Computed values

Crystal; Symmetry; Case; Theory; Remark; Result
O3-NaScO2; R-3m; -1% biaxial strain in the (0001) plane; PBEsol; -; computed band gap 4.0 eV
Pb1 S2 Se1 Zn2; #119; -; PET-OMat-S (machine-learned potential); without LO-TO splitting; highest zone-center phonon 276 cm⁻¹